DFT results

Crystal & System & Method & Remark & Result \\
\hline
NiSi(010) without adsorbates, in the Pnma convention that takes b as the shortest axis & reaction Ru(EtCp)2 → Ru(EtCp)* + EtCp* (Ru(EtCp)2 = bis(ethylcyclopentadienyl)ruthenium), 1.13 nm² surface unit cell & optB88-vdW//r²SCAN+rVV10 & r2SCAN+rVV10 missed its lab check on barriers; a higher saddle may lie on the way; crowded by its periodic images; the adsorbed molecule has a nearly broken bond; the slab has a lower form & activation energy E_a referenced to the adsorbed state 0.37 eV \\
clean (110) facet of Mo & reaction MoO2Cl2 → MoO2Cl* + Cl* at a full inhibitor layer of CF3C2H4SH (bound by CF3C2H4SH → C3H4SF3* + ½ H2; 5.9 per nm²), 1.54 nm² surface unit cell & optB88-vdW//r²SCAN+rVV10 & not checked against measurements; the inhibitors move aside, over an unknown barrier & adsorbed-product state energy with respect to the isolated reactants -1.87 eV \\
amorphous HfO2 surface bearing 6.7 OH groups per nm² & reaction [C8H17S]* + HfCp(NMe2)3 → NMe2* + [C8H17S]Hf(C5H5)(NMe2)2 (HfCp(NMe2)3 = (cyclopentadienyl)tris(dimethylamido)hafnium) at a full inhibitor layer of 1-octanethiol (bound by OctSH + OH* → C8H17S* + H2O; 4.2 per nm²), less one molecule per cell,, 10 Pa gas pressure, 1.19 nm² cell & transition-state theory on optB88-vdW//r²SCAN+rVV10 & not checked against measurements; one patch of a glass that a learned potential made; the separated products may be too high; with estimated vibrations & log10 k_des (k_des in s⁻¹) for the gaseous product at 250 °C 10.9 \\
bare TiN(100) surface & reaction [C4H9S]* + GaMe3 → Me* + [C4H9S]GaMe2 (GaMe3 = trimethylgallium) at a full inhibitor layer of butanethiol (bound by BuSH → C4H9S* + ½ H2; 5.6 per nm²), less one molecule per cell,, 10 Pa gas pressure, 1.78 nm² cell & transition-state theory on optB88-vdW//r²SCAN+rVV10 & not checked against measurements; from a constrained structure, not a true saddle; the products lie above the transition state; the reference layer relaxed to a lower form; the top may be a constrained point on the way into the layer; with estimated vibrations & k_B T² d ln k/dT for the reaction from the adsorbed state at 250 °C 1.10 eV; lg(k/s⁻¹) for the reaction starting from the adsorbed state, 250 °C 1.5; log10 of the reaction probability per surface collision at 250 °C -15.2 \\
Si0.5Ge0.5(100)-(2×1), with one H on each dimer atom & reaction Si-H* + GeCl4 → Si-Cl* + GeHCl3, 1.22 nm² cell, gas at 10 Pa & transition-state theory on r²SCAN+rVV10 & this method missed its lab check on sticking probabilities; one random arrangement of the alloy; with estimated vibrations & log10 of the prefactor of the reaction from the adsorbed state in s⁻¹ at 250 °C 12.5; lg(k/s⁻¹) for the reaction starting from the adsorbed state, 250 °C 0.0 \\
bare W(110) & tetrakis(dimethylamido)hafnium adsorbed on a full inhibitor layer of (dimethylamino)dimethyl(octyl)silane (bound by SiMe2(nOct)(NMe2) → SiC11H26N* + CH3*; 1.3 per nm²), less one molecule per cell,, 1.48 nm² cell & transition-state theory on r²SCAN+rVV10 & not checked against measurements; with estimated vibrations & Arrhenius E_a for molecular desorption at 250 °C 1.03 eV; lg(A/s⁻¹) for desorption of the undissociated molecule, T = 250 °C 19.1; 150 °C rate constant for desorption as the intact molecule, as log10(k/s⁻¹) 6.8; 250 °C rate constant for desorption as the intact molecule, as log10(k/s⁻¹) 9.2; 350 °C rate constant for desorption as the intact molecule, as log10(k/s⁻¹) 10.7 \\
hydroxylated hexagonal La2O3(0001), with 10.0 OH per nm² & reaction O-H* + Hf(NMe2)4 → O-Hf(NMe2)3* + HNMe2 (Hf(NMe2)4 = tetrakis(dimethylamido)hafnium) at a full inhibitor layer of aniline (bound by aniline + OH* → C6H6N* + H2O; 3.3 per nm²), less one molecule per cell,, 1.20 nm² cell, gas at 10 Pa & transition-state theory on HSE06-D3(BJ)//r²SCAN+rVV10 & not checked against measurements; the slab has a lower form; the surface has many forms, and lower ones may exist; with estimated vibrations & log10 of net reaction events per site per second at 150 °C, disregarding competing reactions -6.8; log10 of net reaction events per site per second at 250 °C, disregarding competing reactions -6.7; log10 of net reaction events per site per second at 350 °C, disregarding competing reactions -6.6 \\
disordered RuO2 layer on Ru(0001), with 3.8 OH per nm² (a model of ruthenium's native oxide) & pentakis(dimethylamido)tantalum adsorbed, 1.57 nm² cell & optB88-vdW//r²SCAN+rVV10 & not checked against measurements; its electronic state is in doubt; one patch of a glass that a learned potential made & adsorption energy of the intact molecule, negative when bound -2.47 eV \\
β-Si3N4(0001) with 6.0 OH and 6.0 NH per nm², carrying the product of O-H* + RuCpEt(CO)2 → O-Ru(C5H5)(CO)2* + C2H6 & H2 adsorbed, 1.50 nm² surface unit cell & transition-state theory on rev-vdW-DF2//r²SCAN+rVV10 & not checked against measurements; the slab has a lower form & 250 °C rate constant for desorption as the intact molecule, as log10(k/s⁻¹) 13.0; 350 °C rate constant for desorption as the intact molecule, as log10(k/s⁻¹) 12.9; 450 °C rate constant for desorption as the intact molecule, as log10(k/s⁻¹) 12.9 \\
clean (111) facet of Cu & reaction HfCp2Me2 → Hf(C5H5)2Me* + Me* (HfCp2Me2 = bis(cyclopentadienyl)dimethylhafnium) at a full inhibitor layer of acetic acid (bound by AcOH → C2H3O2* + ½ H2; 6.7 per nm²), less one molecule per cell,, 10 Pa gas pressure, 1.48 nm² cell & transition-state theory on rev-vdW-DF2//r²SCAN+rVV10 & not checked against measurements; an unconfirmed saddle; the inhibitors move aside, over an unknown barrier; with estimated vibrations & lg(k/s⁻¹) for the reaction starting from the adsorbed state, 250 °C -3.6 \\
clean (0001) facet of Ru & reaction [C4H7O]* + HfI4 → I* + [C4H7O]HfI3* at a full inhibitor layer of butanal (bound by butanal → C4H7O* + ½ H2; 3.8 per nm²), 10 Pa gas pressure, 1.57 nm² cell & transition-state theory on optB88-vdW//r²SCAN+rVV10 & not checked against measurements; from a constrained structure, not a true saddle; the top may be a constrained point on the way into the layer; with estimated vibrations & k_B T² d ln k/dT for the reaction from the adsorbed state at 250 °C 0.33 eV; log10 of the back-reaction rate constant in s⁻¹ at 250 °C 0.3; log10 of the forward rate per site in s⁻¹ at 250 °C, ignoring the reverse reaction 1.5 \\
(0001) surface of wurtzite CoO bearing 5.7 bridging OH groups per square nanometre, representing cobalt native oxide & reaction Ru(tmm)(CO)3 → C7H5O3Ru* + H* (by C-H scission, and then H2O leaves to the gas; Ru(tmm)(CO)3 = tricarbonyl(trimethylenemethane)ruthenium) at a full inhibitor layer of butylphosphonic acid (bound by BuPO3H2 → PC4H10O3* + H*; 2.8 per nm²), 10 Pa gas pressure, 1.40 nm² cell & transition-state theory on HSE06-D3(BJ)//r²SCAN+rVV10 & not checked against measurements; from a constrained structure, not a true saddle; the highest top is that of the by-product's leaving; with estimated vibrations & log10 of net reaction events per site per second at 150 °C, disregarding competing reactions -36.1; log10 of net reaction events per site per second at 250 °C, disregarding competing reactions -29.3; log10 of net reaction events per site per second at 350 °C, disregarding competing reactions -24.7 \\
bare C54-TiSi2(001) slab & MoCl5 adsorbed on a full inhibitor layer of ethanol (bound by EtOH → C2H5O* + H*; 5.1 per nm²), less one molecule per cell,, 1.57 nm² surface unit cell & transition-state theory on rev-vdW-DF2//r²SCAN+rVV10 & not checked against measurements; the slab has a lower form; with estimated vibrations & Arrhenius E_a for molecular desorption at 400 °C 2.02 eV; 250 °C rate constant for desorption as the intact molecule, as log10(k/s⁻¹) -0.1; 400 °C rate constant for desorption as the intact molecule, as log10(k/s⁻¹) 4.3; 550 °C rate constant for desorption as the intact molecule, as log10(k/s⁻¹) 7.0 \\
a-SiO2 (F coverage: 4.1 nm⁻²) & reaction F* + MoOCl4 → Cl* + MoOFCl3, 1.45 nm² surface unit cell & ωB97M-V//r²SCAN+rVV10 & r2SCAN+rVV10 missed its lab check on barriers; a higher saddle may lie on the way; one patch of a glass that a learned potential made; the slab has a lower form & activation energy E_a referenced to the adsorbed state 1.34 eV; ΔE‡ relative to the separated reactants 0.56 eV \\
bare (001) surface of tetragonal β-Mo2N-type W2N & reaction Hf(NMe2)4 → Hf(NMe2)3* + NMe2* (Hf(NMe2)4 = tetrakis(dimethylamido)hafnium), 1.46 nm² surface unit cell & optB88-vdW//r²SCAN+rVV10 & r2SCAN+rVV10 missed its lab check on barriers; its electronic state is in doubt; the saddle may be that of another motion; the slab has a lower form & activation energy E_a referenced to the adsorbed state 0.54 eV; ΔE‡ relative to the separated reactants -3.59 eV \\
Si(100)-(2×1) surface with one NH2 and one H per dimer and all NH2 groups aligned on one side of the row & reaction Si-H* + Hf(NEtMe)4 → Si-Hf(NEtMe)3* + HNEtMe (Hf(NEtMe)4 = tetrakis(ethylmethylamido)hafnium), 1.18 nm² surface unit cell & ωB97M-V//r²SCAN+rVV10 & r2SCAN+rVV10 missed its lab check on barriers; a lower path may exist; crowded by its periodic images & activation energy E_a referenced to the adsorbed state 1.40 eV; ΔE‡ relative to the separated reactants 0.28 eV \\
hydroxylated rutile SnO2(110), with 4.7 terminal OH and 4.7 bridging OH per nm² & reaction Ru(tmm)(CO)3 → Ru(tmm)(CO)2* + CO (Ru(tmm)(CO)3 = tricarbonyl(trimethylenemethane)ruthenium) at a full inhibitor layer of (dimethylamino)trimethylsilane (bound by SiMe3(NMe2) + H* → SiC3H9* + C2H7N; 2.3 per nm²), 1.29 nm² cell, gas at 10 Pa & transition-state theory on HSE06-D3(BJ)//r²SCAN+rVV10 & not checked against measurements; from a constrained structure, not a true saddle; its electronic state is in doubt; sensitive to the slab's thickness; the final products' energy is unknown; with estimated vibrations & log10 of net reaction events per site per second at 150 °C, disregarding competing reactions -55.1; log10 of net reaction events per site per second at 250 °C, disregarding competing reactions -44.5; log10 of net reaction events per site per second at 350 °C, disregarding competing reactions -37.3 \\
amorphous Al2O3 at an OH density of 7.2 nm⁻², with the O-Ru(C5H5)* product of RuCp2 + O-H* → O-Ru(C5H5)* + CpH & reaction Ru(C5H5)* + H2 → RuH* + CpH, 1.11 nm² surface unit cell & ωB97M-V//r²SCAN+rVV10 & not checked against measurements; a bond of the adsorbed molecule is much longer than in the gas; a lower path may exist; one patch of a glass that a learned potential made; the slab has a lower form & activation energy E_a referenced to the adsorbed state 1.43 eV \\
product state of O-H* + Ru(cymene)(chd) → O-Ru(cymene)(chd·H)* on amorphous Ta2O5 with 4.7 OH per nm² & H2 adsorbed, 10 Pa gas pressure, 1.27 nm² cell & transition-state theory on ωB97M-V//r²SCAN+rVV10 & not checked against measurements; one patch of a glass that a learned potential made; the slab has a lower form & log10 of the equilibrium fractional coverage by the intact molecule at 250 °C, ignoring reactions -7.6 \\
bare cubic TaN(100), distorted & H2O adsorbed on a full inhibitor layer of butylphosphonic acid (bound by BuPO3H2 → PC4H10O3* + ½ H2; 5.2 per nm²), 1.54 nm² cell & transition-state theory on r²SCAN+rVV10 & this method missed its lab check on layers' densities and losses; the ideal slab's distortion is peculiar to this cell; the reference surface relaxed to a lower form & Arrhenius E_a for molecular desorption at 250 °C 0.04 eV; lg(A/s⁻¹) for desorption of the undissociated molecule, T = 250 °C 12.9; 150 °C rate constant for desorption as the intact molecule, as log10(k/s⁻¹) 12.4; 250 °C rate constant for desorption as the intact molecule, as log10(k/s⁻¹) 12.5; 350 °C rate constant for desorption as the intact molecule, as log10(k/s⁻¹) 12.5; 450 °C rate constant for desorption as the intact molecule, as log10(k/s⁻¹) 12.5 \\
amorphous WO3 with 4.1 OH per nm² (a model of tungsten's native oxide) & bis(ethylcyclopentadienyl)ruthenium adsorbed on a full inhibitor layer of 3-hexyne (bound by hexyne + H* → C6H11*; 2.7 per nm²), 1.46 nm² cell & r²SCAN+rVV10 & not checked against measurements; one patch of a glass that a learned potential made & adsorption energy of the intact molecule, negative when bound -0.82 eV \\
hydroxylated m-ZrO2(-111) with 4.5 bridging OH/nm² & reaction MoCl5 → MoCl4* + Cl* at a full inhibitor layer of butanal (bound by butanal + H* → C4H9O*; 3.0 per nm²), less one molecule per cell,, 10 Pa gas pressure, 1.33 nm² cell & transition-state theory on rev-vdW-DF2//r²SCAN+rVV10 & not checked against measurements; an unconfirmed saddle; in the adsorbed product the ligand only bridges to the surface; other bonds change too; the true top may be higher; with estimated vibrations & log10 of the back-reaction rate constant in s⁻¹ at 400 °C 8.5 \\
Cu2O(100) with 5.6 bridging OH per nm² (a model of copper's native oxide), carrying the product of O-H* + Ru(EtCp)(NC4H4) → O-Ru(EtCp)* + pyrrole & reaction Ru(EtCp)* + H2 → RuH(EtCp)* + H* (with that H on an atom that held the fragment), 10 Pa gas pressure, 1.43 nm² cell & transition-state theory on rev-vdW-DF2//r²SCAN+rVV10 & not checked against measurements; a lower path may exist; the precursor's own reaction is doubtful; the product can fall back, so it assumes a further step that takes 1 s; with estimated vibrations & log10 of net reaction events per site per second at 150 °C, disregarding competing reactions -18.9; log10 of net reaction events per site per second at 250 °C, disregarding competing reactions -17.2; log10 of net reaction events per site per second at 350 °C, disregarding competing reactions -16.1; log10 of net reaction events per site per second at 450 °C, disregarding competing reactions -15.3 \\
clean (0001) facet of Co & reaction Ru(acac)3 → Ru(acac)2* + acac* (Ru(acac)3 = tris(acetylacetonato)ruthenium), 10 Pa gas pressure, 1.47 nm² cell & transition-state theory on r²SCAN+rVV10 & this method missed its lab check on sticking probabilities; crowded by its periodic images; from a constrained structure, not a true saddle; the adsorbed molecule has a nearly broken bond; the product can fall back, so it assumes a further step that takes 1 s; with estimated vibrations & log10 of net reaction events per site per second at 150 °C, disregarding competing reactions 4.1; log10 of net reaction events per site per second at 250 °C, disregarding competing reactions 4.0; log10 of net reaction events per site per second at 350 °C, disregarding competing reactions 3.9; log10 of net reaction events per site per second at 450 °C, disregarding competing reactions 3.4 \\